Computed values

polar orthorhombic (Pca21) Hf₀.₅Zr₀.₅O₂ with Sn on 6.25% of the cation sites, (001) thin film, in-plane biaxial strain 0%, one Hf₁₅Zr₁₅Sn₂O₆₄ quasirandom supercell, homogeneous ferroelectric switching along the polar/spacer layer-exchange path by HSE06 on r2SCAN+rVV10 geometries -> computed band gap (at the transition state) 5.7 eV
polar orthorhombic (Pca21) HfO2 with In on 6.25% of the cation sites and compensating vacancies on 1.56% of the O sites, (111) film at 0% biaxial strain, one quasi-random Hf30In2O63 cell, lowest unconstrained path found for polarization reversal in 32 formula units by HSE06 on r2SCAN+rVV10 geometries -> computed band gap (at the transition state) 5.2 eV